{"formula": "As2Se3", "sg": "C2/m", "case": "Sc on As's site, on the 4i site with 6 Se neighbours at a mean 2.68 Å", "xc": "r2SCAN+rVV10", "remark": "this charge state isn't settled", "QTAIM charge of the Sc atom with the defect in the -2 charge state [e]": 1.73}
{"formula": "rhombohedral YOF", "sg": "R-3m", "case": "Sc on Y's site", "xc": "r2SCAN", "remark": "this charge state isn't settled; may be far off, from a poor partition", "QTAIM charge of the Sc atom with the defect in the +3 charge state [e]": 2.18, "QTAIM charge of the Sc atom with the defect in the +2 charge state [e]": 2.18, "QTAIM charge of the Sc atom with the defect in the -3 charge state [e]": 2.08}